compound	space group	method	result
tetragonal RuRh2In4	I4/mmm	r2SCAN meta-GGA	electric field gradient (EFG) Vzz at ruthenium nuclei -3.19 ×10²¹ V/m²; Ru-site field-gradient asymmetry parameter 0.00; Ru quadrupolar coupling magnitude 35.4 MHz; frequency of the uppermost Ru NQR line 10.6 MHz; electric field gradient (EFG) Vzz at rhodium nuclei -3.32 ×10²¹ V/m²; Rh-site field-gradient asymmetry parameter 0.54
monoclinic CrSb(SeO3)4	P21/c	r²SCAN+U	electric field gradient (EFG) Vzz at chromium nuclei 1.16 ×10²¹ V/m²; Cr-site field-gradient asymmetry parameter 0.41; Cr quadrupolar coupling magnitude 4.20 MHz; frequency of the uppermost Cr NQR line 2.16 MHz; electric field gradient (EFG) Vzz at antimony nuclei -5.48 ×10²¹ V/m²; Sb-site field-gradient asymmetry parameter 0.36